When monoclinic Al2SeSBrCl in No. 6 (2 + 2 superlattice) is calculated with mTASK, the computed band gap is 4.31 eV. We ran revM11 on monoclinic Mg2Cd2SSe3 in No. 8 and found that its computed band gap is 6.88 eV. When monoclinic In2Ga2P2AsSb in No. 5 (1 + 1 superlattice) is calculated with N12-SX, the computed band gap is 1.10 eV. When hexagonal ordered Pd2Te0.5S0.5 in No. 187 (1 + 1 superlattice) is calculated with DFT (r2SCAN), the computed band gap is 0.00 eV. We ran r2SCAN+D3(BJ) on a sheet of Ca2In2S5 (two layers, parallel, S over S) and found that its computed band gap is 1.26 eV. When orthorhombic Zn4S2TeSe in No. 17 (2 + 2 superlattice) is calculated with RS-DDH, the computed band gap is 2.40 eV. We ran mBEEF on tetragonal CoSiGe in No. 127 (1 + 1 superlattice) and found that its computed band gap is 0.00 eV. We ran PBEsol+DMFT on Ni3Sb in P63/mmc and found that its computed band gap is 0.00 eV. When full-Heusler Fe2TiGe in No. 225 is calculated with DFT (LDA), the computed band gap is 0.00 eV. We ran PBEsol0 on monoclinic Eu2Li2Te2HF in No. 11 (2 + 2 superlattice) and found that its computed band gap is 2.58 eV. When Mn3Fe3Ge2 in Pmmm (1 + 1 superlattice) is calculated with HLE17, the computed band gap is 0.00 eV. When hexagonal AlAg in No. 187 (1 + 1 superlattice) is calculated with hybrid DFT (HSE06), the computed band gap is 0.00 eV. We ran HSE12s on monoclinic Pt3PdCoNiSi6 in No. 6 and found that its computed band gap is 0.00 eV. We ran HSE12 on NbSeS in R3m (1 + 1 superlattice) and found that its computed band gap is 0.00 eV. When orthorhombic TaMoRu2Si2 in No. 25 (1 + 1 superlattice) is calculated with DFT-PBEsol, the computed band gap is 0.00 eV. We ran hybrid DFT (HSE06) on NbRuCoPt in Pmmm and found that its computed band gap is 0.00 eV. We ran DFT-PBEsol on tetragonal Pd2NiPtSi2 in No. 115 (1 + 1 superlattice) and found that its computed band gap is 0.00 eV. We ran hybrid DFT (HSE06) on orthorhombic V2B3 in No. 63 and found that its computed band gap is 0.00 eV. We ran DFT (LDA) on Nb2CoIrSi2 in P-4m2 (1 + 1 superlattice) and found that its computed band gap is 0.30 eV. We ran hybrid DFT (HSE06) on orthorhombic TaNbRu2Co2Pt2 in No. 47 (1 + 1 superlattice) and found that its computed band gap is 0.00 eV. We ran DFT (LDA) on Sr2AlInBi4 in P4/mmm (1 + 1 superlattice) and found that its computed band gap is 0.00 eV. When orthorhombic Ba2LiCuAs2 in No. 38 (2 + 2 superlattice) is calculated with hybrid DFT (HSE06), the computed band gap is 0.79 eV. When Rb2InGaAs2H2 in P3m1 (3 + 3 superlattice) is calculated with PBE0, the computed band gap is 1.82 eV. When tetragonal Mn2B (dimanganese boride) in No. 140 is calculated with DFT (r2SCAN), the computed band gap is 0.00 eV. Experimentally, Mn2B (phase not stated) has a band gap of 0 eV (a metal, no gap).